Computed values

## LaCr4Al8 in I4/mmm, (101) surface, ending in LaCr2Al2 over Al and, on the other side, ending in Al over Al and Cr2Al2
r2SCAN results
surface energy γ̄ (mean of top and bottom surfaces): 1.53 J/m2
isotropic part of the mean tensile surface stress: 0.7 N/m

## cubic InGa7As8 in F-43m, no. 216, Ga monovacancy, at (x, y, z) = (0.0, 0.25, 0.25), Wyckoff 24g
r²SCAN with HSE06 band edges results
trap level Et − Ev (3-/2-): 0.70 eV
trap depth Ec − Et (3-/2-): 0.35 eV

## orthorhombic Ag2GeTe2S in Cmc2_1, no. 36, H in an interstitial position, defect formation energy minimized over growth conditions
r²SCAN+rVV10 with HSE06 band edges results
E_form at the VBM (q = +1): 1.16 eV
E_form at the VBM (q = 0): 1.59 eV
E_form at the VBM (q = -1): 1.69 eV

## β-Si3N4 in P6_3/m, no. 176, Ge–O complex (Ge_{Si}–O_{i})
PBE0 results
remark: the host may rearrange around Ge_Si–O_i(-2); the host may rearrange around O_i(-2)
Eb for Ge_{Si}⁰ + O_{i}²⁻ -> (Ge_{Si}–O_{i})²⁻ (> 0 is attractive): 0.17 eV

## orthorhombic RbAgSe4 in P2_12_12_1, no. 19, Rb monovacancy, defect formation energy minimized over growth conditions
r²SCAN+rVV10 with HSE06 band edges results
remark: further charges may be stable
E_form at the VBM (q = 0): 1.46 eV
E_form at the VBM (q = -1): 1.58 eV

## tetragonal Ag2BeGeSe4 in I-4, no. 82, electron trapped by its own lattice distortion
r2SCAN results
remark: no self-trapped carrier was found
trapping energy: 0.00 eV

## GaVO4 in Cmcm, Mg on Ga's site, in the growth that favours it most
r²SCAN with HSE06 band edges results
remark: further charges may be stable
defect formation energy with EF halfway between the VBM and CBM: 0.47 eV

## LaAu2Si2 in I4/mmm, (001) surface, ending in half a plane of La over Si
r2SCAN results
outward relaxation of surface La atoms relative to the slab center: -0.35 Å